- S at the Σ = 9 (114)[1$\bar{1}$0] symmetric tilt grain boundary in bcc Mo, 1.19 solute atoms per nm²: PBEsol (remark: the same calculation in r2SCAN missed its lab check) energy change on moving the solute from its most stable bulk Mo site to the most stable segregation site (negative if bound) -2.54 eV